DFT results

a shorted capacitor of tetragonal (P4mm) BaTiO3 (001) between SrO-ended SrRuO3(001) electrodes, 17 cation planes thick, ending in TiO2, cubic perovskite SrRuO3 strained to fit the film, abrupt single-domain model, with Hf in place of all the outermost cations at its top interface, polarized toward the top interface, at the interface that the polarization points away from; r2SCAN+rVV10 (remark: not checked against measurements); areal density of contacts from the film's Ti to the electrode's O: 6.4 per nm²; shortest length of contacts from the film's Ti to the electrode's O: 1.99 Å; mean length of contacts from the film's Ti to the electrode's O: 1.99 Å; areal density of contacts from the film's O to the electrode's Sr: 25.4 per nm²; shortest length of contacts from the film's O to the electrode's Sr: 2.69 Å; mean length of contacts from the film's O to the electrode's Sr: 2.69 Å
P4mm PbTiO₃(001) ferroelectric capacitor with SrO-terminated SrRuO₃(001) top and bottom electrodes in short circuit, 17 cation planes thick, ending in TiO2, cubic perovskite SrRuO3 strained to fit the film, abrupt single-domain model, with Hf in place of all the outermost cations at its top interface, polarized toward the top interface, at the interface that the polarization points away from; r2SCAN+rVV10 (remark: not checked against measurements); areal density of contacts from the film's Ti to the electrode's O: 6.6 per nm²; shortest length of contacts from the film's Ti to the electrode's O: 2.19 Å; mean length of contacts from the film's Ti to the electrode's O: 2.19 Å; areal density of contacts from the film's O to the electrode's Sr: 26.6 per nm²; shortest length of contacts from the film's O to the electrode's Sr: 2.59 Å; mean length of contacts from the film's O to the electrode's Sr: 2.59 Å